{"formula": "Zr₈C₃N₄", "sg": "C2/m", "xc": "r2SCAN", "plasma energy in r2SCAN [eV]": 3.64, "resistivity at 300 K of a square wire 8 nm wide in r2SCAN [μΩ cm]": 39.3, "phonon-limited resistivity at 77 K by Ziman's formula in r2SCAN [μΩ cm]": 1.62, "Drude lifetime of the electrons at 300 K in r2SCAN [fs]": 15.8, "rise of the phonon-limited resistivity with temperature at 300 K in r2SCAN [% per K]": 0.468, "ratio of the highest to the lowest resistivity by direction in r2SCAN": 1.28}
{"formula": "NaCa2LaF8", "sg": "I4/mmm", "xc": "r2SCAN", "lattice thermal conductivity in its best direction at 300 K by the Boltzmann equation in r2SCAN [W/(m K)]": 3.35}
{"formula": "SrZrGeO5", "sg": "C2/c", "xc": "r2SCAN", "lattice thermal conductivity in r2SCAN at 300 K in the best direction [W/(m K)]": 3.07}
{"formula": "Ag7Te3Se", "sg": "Cm", "xc": "r2SCAN+rVV10, with independent particles", "film's extinction coefficient k at 365 nm": 1.41, "film's refractive index n at 365 nm": 3.14}